Calculated properties

Crystal  Space group  System  Functional  Remark  E_surf [J m-2]
Ta2CN  P-6m2  (11-20) surface, 6.0 Å film  BEEF-vdW  doubtful: it includes the strain energy of another functional's geometry  2.9